Computed values

| crystal | symmetry | system | method | remark | activation energy for net-transport (not tracer) diffusion of Lu along the b axis at 300 °C [eV] | log10 of the mass-transport (non-tracer) diffusion coefficient of Lu along the b axis in cm²/s at 100 °C | log10 of the mass-transport (non-tracer) diffusion coefficient of Lu along the b axis in cm²/s at 300 °C | log10 of the mass-transport (non-tracer) diffusion coefficient of Lu along the b axis in cm²/s at 400 °C | pre-exponential D0 for net mass transport of Lu along [010], non-tracer [cm²/s] | activation volume for net-transport (non-tracer) diffusion of Lu along the b axis [atomic volumes] |
|---|---|---|---|---|---|---|---|---|---|---|
| LuSi (lutetium monosilicide) | Cmcm, no. 63 | 0.2 at.% excess Lu | r2SCAN + transition-state theory with r2SCAN vibrations | this method missed its lab check on diffusion in compounds; a lower path may exist | 4.13 | -57.9 | -38.5 | -33.1 | 0.008 | 0.79 |